First-principles data

With PBEsol on rescaled r²SCAN geometries, we obtain for H trapped at a vacancy of Ta in Ta₅N₆ [P6₃/mcm, No. 193] (lowest-energy Ta site, H coordinated by 1 N, vacancy formation energy included, H referenced to H₂ gas and Ta to the pure element) (remark: not checked against measurements; the real crystal is probably full of vacancies, unlike this ideal one; a site further from the vacancy may bind it more) a solution energy without ZPE correction of 1.03 eV and a dissolution energy with r2SCAN zero-point correction of 1.19 eV. With harmonic transition-state theory on optB88-vdW//rev-vdW-DF2, we obtain for SiH₂F* dissociation to SiHF* and H* on NiSi(010) with mixed Ni/Si termination (indexed with b < a < c) (remark: the same calculation in rev-vdW-DF2 missed its lab check on barriers; a bond is so stretched that an adsorbate may be little more than its pieces; the saddle has no imaginary mode on a rigid slab; the barrier may be too low, as DFT didn't follow the whole path) a base-10 logarithm of the forward reaction rate constant in s⁻¹ at 200 °C of 11.6, a base-10 logarithm of the forward reaction rate constant in s⁻¹ at 300 °C of 11.8 and a base-10 logarithm of the forward reaction rate constant in s⁻¹ at 400 °C of 12.0. With rev-vdW-DF2//r²SCAN+rVV10, we obtain for the reaction Al* + F* + Htfac(g) → Al(tfac)* + HF(g) (tfac = trifluoroacetylacetonate) at the added Al atom (originally bonded to 5 F) on α-AlF3(01-12) with one added AlF3 unit (1.92 nm² cell) (remark: not checked against measurements; a state may be metastable) an energy change on ligand uptake of -0.44 eV. Calculations on Mo-O bond breaking by HF(aq) in MoO₃ modeled as a MoO₂(OH)-OMoO₂OH cluster (2 additional explicit waters, etchant concentration 1 mol/L, via initial coordination of the entering group to the metal) with ωB97M-V/C-PCM//B3LYP-D4 (remark: this method missed its lab check; the metal has fewer neighbors than in many solids, so may react far more easily than its film; the metal may hold too few waters; ωB97M-V's barriers on metals are below measured ones; forms with a further bridge, which can be much lower, were left out) yield an overall free-energy barrier ΔG‡ (25 °C, largest climb from the reactants or any earlier minimum) of 33.8 kJ mol⁻¹ and a decadic logarithm of the Eyring–Polanyi rate per bond in s⁻¹ at 25 °C with etchant at 1 mol dm⁻³ of 6.9. Calculations on an O atom (bonded to 2 In and 1 Ga; 3.48 Å from the defect) at interstitial H (charge -1; as a hydroxyl; nearest metals Ga at 2.4 Å, In at 2.5 Å, In at 2.6 Å, Ga at 2.9 Å and In at 3.1 Å) in amorphous In-Ga-Zn oxide (In:Ga:Zn = 3:1:1) with LAK on r²SCAN geometries (remark: such values missed their lab check; a learned potential made the glass; it may ionize in a larger cell; metals trap two of the electrons, and in HSE06 such forms are almost never as stable as charge +1; includes a lasting rearrangement of the glass) yield a ¹⁷O NMR quadrupolar coupling parameter C_Q of 4.75 MHz. With ωB97M-V/C-PCM//B3LYP-D4, we obtain for the aqueous reaction in which H₂SO₅ oxidizes SiF₃-H at its Si–H bond (multi-step oxidation pathway, 3 extra explicit waters, 1 mol L⁻¹ pre-associated etchant) (remark: this method missed its lab check; the change with temperature is unreliable) a log10 of the pseudo-first-order Eyring rate constant per bond in s⁻¹ at 80 °C and 1 mol/L preassociated etchant of -5.9 and a log10 of the pseudo-first-order Eyring rate constant per bond in s⁻¹ at 130 °C and 1 mol/L preassociated etchant of -4.7. With r²SCAN ΔSCF on r²SCAN+rVV10 geometries, we obtain for a surface Ga atom (bonded to 3 N, and to I of the adsorbate; 0.2 Å below the adsorbate-free surface's top heavy atom; one of 2 alike) beside intact adsorbed SiH2I2 on clean GaN(10-10) (θ = 1.01 nm⁻²) (remark: its lab check passed, but had no case like this; at best metastable, as a reacted form is lower) a Ga 2p3/2 BE shift from the substrate signal of 0.54 eV, an initial-state Ga 2p3/2 chemical shift referenced to the substrate signal of 0.63 eV and a Ga 2p3/2 final-state shift vs. the substrate line of -0.09 eV. Calculations on N on O's site next to W on In's site in bixbyite In2O3 [Ia-3] (charge +2, C1 symmetry) with HSE06 at r²SCAN's lattice yield a length of the defect's N-W bond of 1.783 Å. With DFT-r2SCAN, we obtain for the point defect Feᵢ in α-Al₂O₃ (net magnetization 3 μB (q = +1), 2 μB (q = 0)) (remark: this method missed its lab check) an E(+/0) - E_VBM of 5.66 eV and an E_CBM - E(+/0) of 1.49 eV. With DD-RSH-CAM, we obtain for La on Sn's site in rutile SnO2 [P42/mnm] an off-center displacement of La (charge state +1) of 0.48 Å. With HSE06-D3(BJ)//r²SCAN+rVV10, we obtain for the reaction Cu* + pyridine(g) → Cu(py)* (py = pyridine) at a top Cu atom (originally bonded to 3 Cl) on CuCl(110) (1.60 nm² cell) (remark: not checked against measurements; the whole slab distorted, so it may not be the real surface) an energy change on ligand uptake of -1.24 eV. Calculations on the point defect Ni_{Al} in 2H-AlN (charge -2, spin 1/2, about Cs symmetry, nucleus: Al with 4 N at 1.88 to 1.89 Å, 5.06 Å from the atom with the most spin) with DD-PBE0 on HSE06 geometries (remark: the isotropic part lacks core polarization) yield an a_iso(²⁷Al) of 3.59 MHz and a ²⁷Al anisotropic hyperfine constant b (A∥ = a + 2b) of 0.43 MHz. With DFT-r2SCAN, we obtain for an In atom (bonded to 5 O at 2.09 to 2.29 Å) in indium gallium oxide (amorphous, 1 In per 2 Ga) (quenched, defect-free, sample ID 4) (remark: such values missed their lab check, which had only other elements; a learned potential made the glass) an indium-115 quadrupolar coupling C_Q of -252 MHz and an EFG asymmetry parameter η of 0.41. Calculations on an ordered monolayer of the carboxylic acid C12H25NO2 (R-COOH → RCOO* + H*, R = 11-aminoundecyl, H* on a surface anion) on bare rutile TiO₂(110) with optB88-vdW on rev-vdW-DF2 geometries (remark: not checked against measurements; sensitive to the slab's thickness; a small difference, which magnifies errors; at one density or more, not every molecule is bonded to the surface; at one density or more, protons moved, so the layer isn't quite the equation's product) yield a reaction energy per additional molecule as coverage goes from 3.49 to 5.23 nm⁻² (negative if favourable) of -2.3 eV. With DFT-HSE06, we obtain for O vacancy decorated with 2 Cl atoms near the amorphous SiO₂/amorphous InGaZnO₄ interface (in the amorphous InGaZnO₄, 1.3 Å away from interface 1) (remark: one site in one model; the glass itself may hold the carrier; includes a wider rearrangement of the stack; its depth differs with its charge; this method missed its lab check) a +2/0 trap level above the valence band edge of amorphous InGaZnO₄ of 1.68 eV. Calculations on the point defect Au_{Ni} in Ni₂Al₃ [P-3m1, No. 164] (rich limits from the elemental reference phases or the onset of spontaneous vacancy formation, neglecting secondary compound phases) with RPBE on r²SCAN geometries (remark: not checked against measurements) yield a solution energy of Au under Ni-rich conditions, relative to bulk Au of 0.71 eV and a solution energy of Au under Al-rich conditions, relative to bulk Au of -0.78 eV.